- cubic BN, magnesium-vacancy pair (MgB–VB), charge -1, spin 1/2, about C1 symmetry, nucleus: N with 4 B at 1.55 to 1.58 Å, 2.42 Å from the atom with the most spin: HSE06 (remark: the ground state is unsure) PAW-sphere p spin population of the atom 0.029 electrons